a-InGaZnO4 with interstitial H, sample #4, 168 atoms by HSE06 (relaxed in HSE06) (remark: a learned potential made the glass; not checked against measurements; the RPA puts such levels lower in energy) -> transition level below conduction band (+1/-1, between each charge's most stable site, counting only the hydride at -1) -0.86 eV, transition level below conduction band (+1/-1, between each charge's most stable site) -0.57 eV